Bi₃SbTe₆ [R3̄m], carbon interstitial defect, an ordered alloy; HSE06 hybrid DFT (remark: a lower state may be missing; spin-orbit coupling matters here, and is left out; this method missed its lab check); (+/2−) thermodynamic transition level above the valence band edge: 0.25 eV; (+/2−) thermodynamic transition level below the conduction band edge: 0.47 eV
the reaction SiH2I2* → SiH2I* + I* on Si-terminated NbSi2(10-12) precovered with 7.8 CH3 per nm², 1.53 nm² cell; optB88-vdW//rev-vdW-DF2 (remark: not checked against measurements; the surface itself rearranges; an adsorbed state may be short-lived; it may split as it lands; may include a further rebuilding of the surface); energy of reaction with all species adsorbed separately: -0.60 eV